| Formula | Symmetry | Method | Result |
|---|---|---|---|
| C10H24Br3HgN | #2 | r²SCAN+rVV10 | volume per atom 10.1 Å³/atom |
| perovskite strontium tantalum oxynitride | - | r2SCAN | energy spacing of the two uppermost valence bands 0.31 eV |
| Cu2GeTe3 (copper germanium telluride) | #1 | r²SCAN+rVV10 | worst-axis resistivity scaling figure of merit ρ_0 × λ 128 ×10⁻¹⁶ Ω m² |
| VFe2AlB4 | #47 | r2SCAN | partial DOS of V 3d states at E_F per eV and V atom 0.61; partial DOS of Fe 3d states at E_F per eV and Fe atom 0.40; partial DOS of Al 3p states at E_F per eV and Al atom 0.060; partial DOS of B 2p states at E_F per eV and B atom 0.046 |
| Sc2PtAg | #123 | r2SCAN | ΔH_f -0.80 eV atom⁻¹ |
| TiSb | P63/mmc | r2SCAN | partial DOS of Ti 3d states at E_F per eV and Ti atom 0.92; partial DOS of Sb 5s states at E_F per eV and Sb atom 0.002; partial DOS of Sb 5p states at E_F per eV and Sb atom 0.039 |
| Ca2Rh3P3 | Immm | r2SCAN | mean net atomic charge of Ca from Bader analysis 1.41 e; mean net atomic charge of Rh from Bader analysis -0.42 e; mean net atomic charge of P from Bader analysis -0.53 e |
| Pd6Cu5Zn | Cmmm | r2SCAN | shear modulus G 56.1 GPa; Young's modulus E 152 GPa; Poisson ratio (ν) 0.35; theoretical density 10.6 g/cm³; bulk modulus (K) 172 GPa; universal anisotropy index (5G_V/G_R + K_V/K_R − 6) 3.4 |
| CaMg14CoO16 | #123 | HSE06 | calculated VBM–CBM gap 4.53 eV |
| MnTiTe3 | #148 | r²SCAN+rVV10 | tellurium 5p occupation number per atom 4.6; mean energy of the filled tellurium 5p states measured from the Fermi level -3.13 eV |
| AgV(SO4)2 | #148 | r²SCAN+U | oxygen 2p occupation number per atom 4.9; DOS-weighted average of E − E_VBM over occupied O 2p states -4.29 eV |
| Nb2CrFe | #225 | r2SCAN | nearest-neighbour bond length d(Nb–Cr) 2.66 Å; nearest-neighbour bond length d(Nb–Fe) 2.66 Å |